DFT results

HfZrMoRh (F-43m), neutral Zr vacancy, 32-atom cell
functional: HSE
N(E) within ~0.4 eV of EF: 0.594 states/eV per atom

Sn4ZnCu3Sr2 (P-4m2), Zn_Sn× defect (site 3 of 3), 30-atom cell, chemical potentials of the pure elements
functional: PET-OMat-S (machine-learned potential)
formation energy: 0.6 eV

KAg3Cl6 (Cmmm)
functional: r²SCAN
unit-cell edge length a: 9.211 angstrom
unit-cell edge length b: 13.58 angstrom
lattice parameter c: 4.130 angstrom
ρ: 3.698 g/cm³
average nearest-neighbor distance ⟨dNN⟩: 2.529 angstrom
mean nearest-neighbour (NN) distance of chlorine for a coordination number of 2: 2.554 angstrom

YSeS (P1)
functional: GGA-PBEsol
cell volume per atom: 24 Å3/atom

GeSiC3 (Imm2), Ga substituting for C (next to 3 C), 1 in 30
functional: r²SCAN
N(E) within ~0.4 eV of EF: 0.082 states/eV per atom

V3SiC(001) (Pnma), film 11.1 angstroms in thickness
functional: vdW-DF3-opt2
remark: doubtful: it includes the strain energy of another functional's geometry
surface formation energy: 3.0 J m⁻²

Ir2I5Br (Cm)
functional: HSE
theoretical band gap Eg: 2.3 eV

Ag8SbAsP (C2)
functional: GGA-PBEsol
remark: doubtful: the cell and its end members may not have kept one structure
ΔH_mix relative to Ag8SbP2 (C2/m) and Ag8SbAs2 (C2/m): 2.970 meV/atom

C11b AlCr2 (I4/mmm), Mo_Cr defect, Mo doping level: 10%
functional: DFT-LDA
N(E) within ~0.4 eV of EF: 0.778 states/eV per atom

ordered HfS1.25Se0.75 (P3m1), V_S× defect (site 1 of 5), 36-atom cell, chemical potentials of the pure elements
functional: r2SCAN+D3(BJ)
formation energy: 4.7 eV

Ni3TiCa2As4 (C222), Sb_As defect (site 2 of 3), 1/12 substitution
functional: BEEF-vdW
remark: doubtful: it includes the strain energy of another functional's geometry
energy of substitution: 0.7 eV

Cu7Ag2 (Immm)
functional: PET-OMat-S (machine-learned potential)
lowest optical phonon frequency at Γ (imaginary shown as negative): 57.86 cm⁻¹

Sn4Au2PdCo(010) (C2/m), film 8.3 angstroms in thickness
functional: r²SCAN
surface formation energy: 1.0 J m⁻²

HgNaCsTe2 (C2/m), As_Te defect, 1/12 substitution
functional: DFT-LDA
net spin magnetization integrated over the cell: 1 μB
maximum atom-resolved spin moment: 0.699 μB

ordered Mg0.625Zn0.375O (Pm), V_O× defect (site 3 of 8), 32-atom cell, chemical potentials of the pure elements
functional: MACE-MPA-0 (machine-learned potential)
formation energy: 5.2 eV

Ni2Co3O8(100) (C2/m), film 13.3 angstroms in thickness
functional: GGA-PBEsol
remark: doubtful
surface formation energy: 0.7 J m⁻²